Simulation summary

According to harmonic transition-state theory on RPBE//rev-vdW-DF2, the reaction COH* → OH* + C* on Al/Rh-terminated RhAl(110) has a log10 of the forward rate constant in s⁻¹ at 200 °C of 1.6, a log10 of the forward rate constant in s⁻¹ at 300 °C of 3.6, a log10 of the forward rate constant in s⁻¹ at 400 °C of 4.9 and a log10 kb (s⁻¹ per site, unit coverages) at 300 °C of 9.5.
According to HISS, an O vacancy near the nitrided SiO2/4H-SiC interface (polar faces) (depth 3.4 Å in a-SiO2 from interface 2, C-face 4H-SiC(000-1)/nitrided SiO2, site bound to 2 Si) (remark: one site in one model; shallow levels aren't counted) has a stable charge state across the 4H-SiC band gap of 0.00 e.
According to a mean-field microkinetic model on rev-vdW-DF2 (worse than guessing on published processes), thermal ALD of CuAl2 on Al-terminated θ-CuAl2(001) from Cu(acac)2, then AlH(CH3)2 (doses: 10 Pa for 2 s then 100 Pa for 10 s, with 5 s purges, acac: acetylacetonate) (remark: this model missed its lab check; the precursor already loosens a ligand as it lands; the model has no sink for the precursor's carbon, so any that stays limits growth; saturation is unsure, as dense layers rebuild the surface; the cycles deposit an excess of the co-reactant's metal, with solid Al2O3 favoured; the co-reactant alone keeps depositing its own metal; not yet steady; may be a numerical spike) has a net per-cycle Al growth at 100 °C of 1.2 atoms/nm² and a net per-cycle Cu growth at 100 °C of 0.10 atoms/nm².
According to r2SCAN+rVV10, an unsupported w-ZnO(11-20) film (P6_3mc, 10 cation layers) (O → 2 F substitution, 1 per 29 Å² on each side) (remark: not checked against measurements) has a tensile surface stress along the 5.20 Å in-plane lattice vector (compression negative) of -0.14 N/m, a surface stress f⊥ (perpendicular to the 5.20 Å cell edge, positive for tension) of -0.20 N/m and a shear surface stress abs(f12) (axis 1 along the 5.20 Å lattice vector) of 0.02 N/m.